Simulation summary

| Compound | Space group | System | Method | Result |
|---|---|---|---|---|
| half-Heusler TaFeSb | F-43m | uniaxially strained by -1.5% along [110] | DFT (PBE) | lowest optical-branch frequency at the BZ center (negative for an imaginary mode) 174.1 cm^-1; direction-averaged optical dielectric constant 21.36; zero-frequency electronic refractive index (directional average) 4.622 |
| aluminium bromide | - | 2D sheet, in the IrBr3 lattice | PET-OMat-S (machine-learned potential) | lowest optical-branch frequency at the BZ center (negative for an imaginary mode) 63.65 cm^-1 |
| Janus SnSSe | P3m1 | +1.5% (0001) biaxial strain | PBE+D3(BJ) | lowest optical-branch frequency at the BZ center (negative for an imaginary mode) 141.7 cm^-1 |
| rock-salt zirconium mononitride | - | uniaxially strained by -2.4% along [110] | optB88-vdW | lowest optical-branch frequency at the BZ center (negative for an imaginary mode) 474.9 cm^-1 |